Calculated properties

[DFT (r2SCAN)] Ti₃Ni₇P₄ (titanium nickel phosphide) (#12): dNN(Ni–P) = 2.20 angstrom, dNN(Ti–P) = 2.60 angstrom
[r²SCAN+rVV10] Zn3In2F8 (C2/m): electric field gradient (EFG) Vzz at indium nuclei = -8.23 ×10²¹ V/m², In-site field-gradient asymmetry parameter = 0.09, magnitude of CQ(In) = 154 MHz, highest-frequency In NQR line = 25.6 MHz
[r²SCAN+rVV10] Ba₃Sb₄ (barium antimonide) (#43): average Bader charge of Ba = 1.30 e, average Bader charge of Sb = -0.98 e
[r²SCAN+rVV10] C6H6AgNO2 (P21/c): energy separation between the two highest valence bands = 0.00 eV
[DFT (r2SCAN)] La₃RuN (lanthanum ruthenium nitride) (#62): interband ε2 at 3 eV = 13, interband ε2 at 5 eV = 6.9
[DFT (r2SCAN)] Cs₂Pa₃NpO₁₂ (cesium protactinium neptunium oxide) (#166): distance to the convex hull = 27 meV per atom, cohesive energy = 6.54 eV/atom, crystal density = 6.34 g/cm³, formation energy with SOC = -3.309 eV/atom
[DFT (r2SCAN)] MgAg₂Au₂ intermetallic (#12): ⟨ε2^inter⟩ (800–2500 nm) = 22
[DFT (r2SCAN)] Li2Ca3MgSi2N6 (C2/m): dNN(Si–N) = 1.71 angstrom, dNN(Li–N) = 2.08 angstrom, dNN(Mg–N) = 2.16 angstrom, dNN(Ca–N) = 2.30 angstrom